gas-phase dissociation Ir(acac)(CO)2⁻ → Ir(acac)(CO)⁻ + CO, acac: acetylacetonato by ωB97M-V//ωB97X-D3(BJ) (remark: not checked against measurements) -> dissociation energy (T = 0 K) 1.69 eV
wurtzite AlN in P63mc, N on Al's site, net spin 0 μB at charge 0 and 1 μB at charge -1, in a metastable form at charge -1 by r2SCAN + one-dimensional multiphonon theory with HSE06 coupling (remark: a lower electronic state was found; the carrier changes its orbital on the way; from an extrapolated curve; such values missed their lab check badly, and real capture can be far faster) -> direct MPE electron capture cross section at 300 K (initial charge 0) 1.7e-14 cm²
CuAl in C2/m, No. 12, fluorine interstitial defect (F(i)), unit cell angle β = 125° by r2SCAN -> Ω_rel (supercell size: 240 sites) 11.4 Å^3, nearest defect atom–Al distance 1.80 angstrom, Bader charge of the F defect atom -1.03 e
amorphous indium gallium oxide (1:1 In:Ga) with one O replaced by Cl, EF at the CBM, chemical potentials referenced to ½Cl2 and ½O2 by DD-PBE0 (remark: a learned potential made the glass; not checked against measurements) -> root-mean-square deviation of the formation energy from its site average, charge +1 0.26 eV
Pd on Mo's site in free-standing monolayer 2H-MoSe2 by HSE06 (remark: such values missed their lab check) -> trap level Et − Ev (+1/0) 0.45 eV, trap depth Ec − Et (+1/0) 1.53 eV, ε(+1/0) vs. vacuum -5.27 eV, trap level Et − Ev (0/-1) 1.34 eV, trap depth Ec − Et (0/-1) 0.64 eV, ε(0/-1) vs. vacuum -4.39 eV
excess Ru atom in non-crystalline Al3O3N, +1 charge state, average over supercells by PBEsol on r2SCAN geometries (remark: not checked against measurements; a learned potential made the glass) -> ΔE‡ for 10 Å migration from the lowest-energy site 2.60 eV
bare Ir(111), B atom (in BH; bonded to H, and to 3 Ir of the surface) of reacted BH3 (split into BH (on Ir) and 2 × H (on Ir)), coverage 0.98 per nm² by RPBE ΔSCF on r2SCAN+rVV10 geometries (remark: its lab check passed, but had no case like this; other products may be lower) -> EB(B 1s) (EF = 0, calibrated to one experimental line) 188.80 eV
Si22C22O33H66 model of organosilicate glass (SiCOH) with a methyl-to-silicon ratio of 1, one He atom, at the transition state in the bottleneck of one simulation cell, centered 1.33 Å from the nearest atom of the unperturbed glass, shortest contact He···H 2.20 Å by r2SCAN+rVV10 (remark: the glass is a bond-switching model) -> maximum guest harmonic frequency in the frozen-host approximation 360 cm⁻¹, harmonic wavenumber ν̃ of the 2nd highest guest mode in a rigid glass matrix 170 cm⁻¹
N DB with two Ga back bonds and one Al back bond near the Si3N4/Al0.25Ga0.75N interfaces on the polar faces, 1.0 Å inside Al0.25Ga0.75N from interface 2, Si3N4/Al0.25Ga0.75N on the (000-1) N face by r2SCAN (remark: one site in one model; shallow levels aren't counted; the defect moves or rebonds away from this site; a nearby site is lower; a lower state of another sort isn't counted) -> thermodynamically stable charge state for EF at the Al0.25Ga0.75N valence band maximum 0.00 e, stable charge state for the Fermi level at the Al0.25Ga0.75N conduction band minimum -1 e
SiHI3 adsorbed on Si-terminated C49-TiSi2(021) (axes a < c < b) by detailed balance with unit sticking on optB88-vdW//rev-vdW-DF2 (remark: the same calculation in rev-vdW-DF2 missed its lab check on binding energies) -> log10(k_des/s⁻¹) at 200 °C 10.0, log10(k_des/s⁻¹) at 300 °C 11.1, log10(k_des/s⁻¹) at 400 °C 11.9
clean RuAl(110), Br atom (in BrSi; bonded to Si) of reacted SiBr4 (split into BrSi (on Ru), 2 × Br (on Al and Ru) and Br (on Ru)), surface concentration Γ = 1.00 nm⁻² by RPBE ΔSCF on r2SCAN+rVV10 geometries (remark: its lab check passed, but had no case like this; other products may be lower) -> EB(Br 3d5/2) (EF = 0, calibrated to one experimental line) 69.36 eV
the gas-phase dissociative electron attachment e⁻ + ZrO(OH)2 → ZrO(OH)⁻ + OH by CCSD(T)//ωB97X-D3(BJ) (remark: not checked against measurements) -> thermodynamic threshold (T = 0 K) 3.82 eV
O vacancy near the Al2O3/cation-terminated In0.5Ga0.5As(001) interface, 5.8 Å into the amorphous Al2O3 from interface 1, the upper cation-terminated (001) face of In0.5Ga0.5As against Al2O3, total charge +1, reaction: H in the O vacancy → the vacancy + H on a nearby anion by HSE06 (remark: one path at one site in one model; the products have a lower arrangement; not checked against measurements) -> reverse reaction barrier 0.16 eV, reaction energy ΔEr (EFS − EIS) 2.24 eV
the gas-phase reaction AlH2(NEtMe) → AlH2(NHMe) + C2H4 by transition-state theory on ωB97M(2)//PBE0-D3(BJ) (remark: not checked against measurements) -> lg(k∞/s⁻¹) at T = 200 °C -21.5, lg(k∞/s⁻¹) at T = 300 °C -15.4, lg(k∞/s⁻¹) at T = 400 °C -11.1
the aqueous equilibrium [Au(H2O)4]³⁺ + C3H2O4²⁻ ⇌ [Au(C3H3O4)(OH)(H2O)2]⁺ + H2O, ligand, in any protonation state: malonate by PBE0-D3(BJ)/SMD//B3LYP-D4 with no outer waters (remark: the same calculation in ωB97M-V/SMD missed its lab check; the method's mean absolute error on like measurements is 8.8 log units) -> lg K for complex formation at 25 °C 44.6
the aqueous cleavage of the Ge-Si bond of GeH(GeH3)2-SiH3 (a cluster model of SiGe) by F⁻, 3 further explicit waters, etchant at 1 mol/L, direct path with no adduct by LC-ωPBE-D3(BJ)/SMD//B3LYP-D4 (remark: this method missed its lab check; the change with temperature is unreliable; ωB97M-V's barriers for Ge and SiGe are far above those from measured etch rates) -> log10(k_Eyring/s⁻¹) per bond at 80 °C with 1 mol/L etchant -17.1
otherwise H-covered Si(001)-2×1, band of the umbrella of GeH3 bonded to Ge (2 modes per cell) at the reacting site after the step Ge2H6(g) → GeH3* + GeH3* (at neighbouring atoms of two dimers in one row (bare Ge and bare Ge)), 2.4 nm² cell by PBEsol (remark: not checked against measurements; the product may have lower forms) -> integrated IR absorption intensity per cell, polarised along the surface normal 160 km/mol
a-Si3N4 with 4.3 NH2/nm² and 4.3 NH/nm², reaction Mo(CO)6 → Mo(CO)5* + CO at a full inhibitor layer of benzotriazole (bound by benzotriazole + NH2* → C6H4N3* + NH3; 3.4 per nm²), in-plane cell area 1.16 nm², pressure of the gas 10 Pa by transition-state theory on ωB97M-V//r2SCAN+rVV10 (remark: not checked against measurements; a higher saddle may lie on the way; from a constrained structure, not a true saddle; its edge-sharing tetrahedra may be unusually reactive; one patch of a glass that a learned potential made; the constraint may raise the top; the slab has a lower form; with estimated vibrations) -> log10(r_net / s⁻¹) per site at 150 °C, competing reactions neglected -29.6, log10(r_net / s⁻¹) per site at 250 °C, competing reactions neglected -24.0, log10(r_net / s⁻¹) per site at 350 °C, competing reactions neglected -20.2
wurtzite GaN with In on 16.7% of the cation sites, stress-free, one quasi-random Ga40In8N48 cell, single domain by LDA (remark: not checked against measurements) -> elastic stiffness C11 334 GPa, elastic stiffness C12 134 GPa, elastic stiffness C13 102 GPa, elastic stiffness C33 369 GPa, elastic stiffness C44 86 GPa
vacancy-compensated Cd-doped Pca2₁ Hf0.5Zr0.5O2, Cd on 3.12% of cation sites and vacancies on 1.56% of O sites, unstressed, one Zr16Hf15CdO63 special quasi-random structure, single-domain, long axis labelled 1, positive 3 along the polarization relative to the fluorite parent phase by LDA (remark: not checked against measurements) -> elastic stiffness C11 398 GPa, elastic stiffness C22 387 GPa, elastic stiffness C33 382 GPa, elastic stiffness C23 135 GPa, elastic stiffness C13 135 GPa, elastic stiffness C12 165 GPa
vacuum-separated ZrO2 (111) slab containing 5 cation layers and constructed from the monoclinic structure (space group P21/c), 1×2 surface cell, no adsorbates by one-shot HSE06 on r2SCAN+rVV10 orbitals and geometries (remark: not checked against measurements) -> E_surf (mean of both faces) 1.24 J/m², excess energy over the monoclinic bulk crystal (space group P21/c) 383.0 meV per cation
a-SiO2 (4.1 OH/nm²), N atom (in a molecule with no bond to the surface; bonded to H, N and C) of intact adsorbed benzotriazole, surface concentration Γ = 0.69 nm⁻² by HSE06 ΔSCF on r2SCAN+rVV10 geometries (remark: not checked against measurements; one small patch, and a learned potential made the glass; the surface is metastable, as it has a lower form) -> core-level N 1s binding-energy shift (relative to N bonded to H, C and N in gaseous benzotriazole) 0.09 eV
Si0.5Ge0.5(100)-(2×1), with one H on each dimer atom, etch step (*GeH)(*Si)2Si(OH) + H2O(g) → (*Si)2Si(OH)2 + *GeH2 (H2O breaking the Si-Ge dimer bond), at the Si that starts bonded to O at 1.66, Si at 2.35, Si at 2.36 and Ge at 2.47 Å, whose 2.47 Å bond breaks, 1.22 nm² cell by transition-state theory on r2SCAN+rVV10 (remark: this method missed its lab check on barriers; one random arrangement of the alloy) -> common logarithm of the rate in s⁻¹ per empty site for crossing the barrier from the gas at 1 Torr and 25 °C -9.9, common logarithm of the rate in s⁻¹ per empty site for crossing the barrier from the gas at 1 Torr and 250 °C -4.8, common logarithm of the rate in s⁻¹ per empty site for crossing the barrier from the gas at 1 Torr and 600 °C -2.0, log₁₀[k(25 °C)/s⁻¹] for reaction from the adsorbed complex -7.0, log₁₀[k(250 °C)/s⁻¹] for reaction from the adsorbed complex 0.9, log₁₀[k(600 °C)/s⁻¹] for reaction from the adsorbed complex 5.1
melt-quenched amorphous InGaZnO4 (quench rate 270 K/ps), O atom (bonded to 1 In, 1 Ga and 2 Zn at 1.88 to 2.45 Å), pristine, quenched model 1 by r2SCAN (remark: such values missed their lab check; a learned potential made the glass) -> nuclear quadrupole coupling constant C_Q of ¹⁷O 5.58 MHz, electric-field-gradient (EFG) asymmetry η 0.20
Ga(C4H4O5)(H2O)3⁺ (aq), octahedral, singlet, ligand bound by 1 alcohol OH and 2 carboxyl O, protonated at coordinated alcohol O; ligand, in any protonation state: L-malate by ωB97M-V/SMD//B3LYP-D4 with no outer waters -> intrinsic atomic orbital (IAO) charge of the Ga atom 1.36 e, intrinsic atomic orbital charge on the L-malate ligand -1.10 e, average intrinsic atomic orbital (IAO) charge per coordinated water molecule 0.25 e, charge of the most positive hydrogen atom in the intrinsic atomic orbital basis 0.456 e
a-HfO2 (6.7 OH/nm²), Cl atom (bonded to Zr, and to Hf of the surface; Cl-Zr 2.57 Å, Cl-surface Hf 2.62 Å) of intact adsorbed ZrCl4, surface concentration Γ = 0.84 nm⁻² by r2SCAN ΔSCF on r2SCAN+rVV10 geometries (remark: not checked against measurements; one small patch, and a learned potential made the glass; a bond of the surface opens) -> Cl 2p3/2 core-level shift with respect to Zr-bound Cl in gaseous ZrCl4 -2.63 eV, initial-state contribution to the Cl 2p3/2 core-level shift relative to Cl bonded to Zr in gas-phase ZrCl4 -1.47 eV, Cl 2p3/2 final-state shift (screening part only) vs. Zr-bonded Cl in ZrCl4(g) -1.16 eV
0.5 ML O(3-fold hollow)/Mo(110)-(2×1), surface O atom (bonded to 3 Mo, and to Mg of the adsorbate; 0.1 Å above the adsorbate-free surface's top heavy atom; one of 2 alike) beside intact adsorbed MgCp2, surface concentration Γ = 0.89 nm⁻² by r2SCAN on r2SCAN+rVV10 geometries (remark: partly dissociated, with a bond stretched by over 18%) -> ground-state QTAIM charge of O -1.23 e, O Bader charge (core-hole state, incl. hole charge) -0.83 e
the product complex of the gas-phase protolysis RhF6 + N2H4 → Rh(NH2NH)F5 + HF, quartet by PBE0-D3(BJ)//ωB97X-D3(BJ) (remark: not checked against measurements) -> enthalpy at 298 K with respect to the infinitely separated reactants -338.5 kJ/mol
surface reaction cyclo[C(CHCH)CHCHCHCH](ads) → cyclo[C(CHC)CHCHCHCH](ads) + H(ads) on Co(0001) by rev-vdW-DF2 -> d(C–H) at the transition state for the bond being cleaved 1.67 angstrom, rigid-slab imaginary frequency at the first-order saddle point, given as a positive number 747 cm⁻¹, net Bader charge on the adsorbate in the activated complex -0.99 e, ZPE correction to Ea,fwd -0.12 eV
gaseous CoOI, name: iodooxocobalt by CCSD(T)//ωB97X-D3(BJ) (remark: not checked against measurements; probably a little low, as the bonds to iodine come out too short) -> EA (vertical) 2.81 eV, VDE (anion) 2.93 eV
Ta adatom on free-standing 1H-WS2 monolayer with a WS_3 vacancy cut from the upper face, one W removed with three of its S neighbours, adsorbed from below by r2SCAN+rVV10 -> Bader charge on the Ta atom 1.36 e, Ta magnetic moment (Hirshfeld) 0.08 Bohr magnetons, total spin moment M_tot 1 Bohr magnetons, r_min(Ta–S) 2.37 angstrom, r_min(Ta–W) 3.01 angstrom
reaction Al(C2H5)2(dmap)* → Al(C2H5)2* + dmap* on Al-terminated θ-CuAl2(001), dmap: 1-dimethylamino-2-propoxide by harmonic transition-state theory on optB88-vdW//rev-vdW-DF2 (remark: the same calculation in rev-vdW-DF2 missed its lab check on barriers; the barrier may be too low, as DFT didn't follow the whole path; the barrier may be far too high, as the path may not begin at the reactant's lowest pose; an earlier saddle may be higher) -> log10 of the forward rate coefficient in s⁻¹ at 200 °C -1.9, log10 of the forward rate coefficient in s⁻¹ at 300 °C 0.7, log10 of the forward rate coefficient in s⁻¹ at 400 °C 2.5, log10 kb (s⁻¹ per site, unit coverages) at 300 °C 3.2, log10 of the reactive sticking coefficient at 300 °C -1.8